DFT results

We ran RPBE on interstitial F at the (110) twin boundary in MnP-type NiSi (one solute atom per 0.68 nm²) (remark: not checked against measurements) and found that its segregation energy for the energetically preferred site, interstitial solute in bulk NiSi as reference (negative = stable segregation) is -0.85 eV.